According to PBEsol+DMFT, the (100) surface of Mn3Co [I4/mmm] (3.5-Å-thick slab) has a largest lasting moment of a d shell in the paramagnet of 3.850 μB and a largest instantaneous moment of a d shell of 3.939 μB.

According to DFT (LDA), Mg2AlGa3Te8 [C2] (remark: doubtful: it includes the strain energy of another functional's geometry) has an energy of mixing from MgGa2Te4 and MgAl2Te4 in the I-4 structure of 2.442 meV/atom.

According to r2SCAN+rVV10, a sheet of SnGeSeTe [Pm] (1 layer) has a mean distance to the nearest neighbour of 2.698 Å, a height between the outermost atoms of 8.718 Å, a lattice constant a of 4.115 Å and a lattice constant b of 4.726 Å.

According to PET-MAD-S 1.6 (machine-learned potential), Ba6Zn3InGe4 [C2] has a formation energy of -0.60 eV per atom.

According to DFT (PBEsol), YScCu [I4mm] has an elastic constant C13 of 47.73 GPa, an elastic constant C33 of 95.26 GPa, an elastic constant C44 of 35.94 GPa, a Poisson's ratio (Hill average) of 0.298, a longitudinal speed of sound in a polycrystal of 4.547 km/s and a transverse speed of sound in a polycrystal of 2.438 km/s.

According to DFT (PBEsol), ordered Ga2Se0.5S1.5Te [Cm] has a theoretical band gap of 1.82 eV.

According to rVV10, a 2D form of ordered Hf0.5Ti0.5SSe [Pm] (layer number N = 1) has an electron affinity of 5.50 eV.

At the DFT (r2SCAN) level, the (001) surface of Ir2RhAl8 [Immm] (11.4-Å-thick slab) shows a density of states within about 0.2 eV of the Fermi level of 0.306 states/eV per atom.

According to SevenNet-0 (machine-learned potential), Hf_Zr in Zr3Ti3Sn2Si [P-62m] (1-in-9 replacement) has a substitution energy of 0.18 eV.

At the r2SCAN+SOC level, Ga_Al (next to 4 Al, 2 Nb, 4 Ni and 4 Ru) in NbRu2NiAl2 [Amm2] (with 25% gallium) shows a density of states within about 0.4 eV of the Fermi level of 0.533 states/eV per atom.

According to DFT (PBEsol), the (110) surface of Ca4ZnAl [P4/mmm] (10.4 Å film) (remark: doubtful) has a density of states within about 0.2 eV of the Fermi level of 0.855 states/eV per atom.

At the hybrid DFT (HSE06) level, Ti_V in V2Ru3 [I4/mmm] (1-in-10 replacement) shows a density of states within about 0.4 eV of the Fermi level of 0.446 states/eV per atom.